Calculated properties

Formula & Space group & Case & experimental value & Method & Remark & Result \\
\hline
Ga3AsSb2 & I-4m2 & (100) surface, 8.4 Å film & - & AM05 & - & calculated bandgap energy 0.6 eV \\
WC-type TaC & - & B$_\text{C}$ center, substituted fraction x = 1/18 & - & GGA-PBEsol & - & DOS within ~0.4 eV of E$_F$ 0.744 states/eV per atom \\
PtSSe & P2$_1$/m & - & - & PBE+D3(BJ) & - & unit cell dimension a 4.744 Å; lattice parameter b 3.679 Å; unit cell dimension c 6.366 Å; crystal density 9.151 g/cm³; ⟨d$_{NN}$⟩ 2.437 Å; interaxial angle β in the conventional cell 90.25 ° \\
Cs$_2$SiAs$_2$ & Ibam & neutral Li$_\text{i}$ center, 30-atom supercell & - & GGA-PBEsol & - & calculated widest DOS gap near the Fermi level E$_F$ 0.776 eV; calculated energy gap between occupied and unoccupied states 0.000 eV \\
Sr$_2$MgB$_2$S$_6$ & C2/m & - & - & GGA-PBEsol & - & unit cell dimension a 10.97 Å; lattice parameter b 6.310 Å; unit cell dimension c 7.375 Å \\
WS2 & P63/mmc & Ga substituting for W, 12.5% Ga & - & PBE+D3(BJ) & doubtful & total magnetic moment per cell 0.094 μ_B; max. atomic spin moment m$_s$ 0.017 μ_B \\
Heusler MnNi$_2$Sb & - & (110) surface plane, slab thickness = 4.2 Å & - & GGA-PBEsol & - & surface energy γ 1.2 J m⁻² \\
Ta$_2$O$_5$ & Pmmn & (100) surface plane, slab thickness = 5.8 Å & Ta2O5 (phase not stated): band gap = 4.0 eV (n-type) & HSE06@PBE & - & calculated bandgap energy 4.2 eV \\